Calculations on MgAgScTe3 [Cm] with HSE06 yield an avg. NN distance at the Sc site (4 neighbors) of 2.797 Å. Calculations on ScHgOSe [C2/m] with PBEsol yield an avg. NN distance at the Sc site (4 neighbors) of 2.079 Å.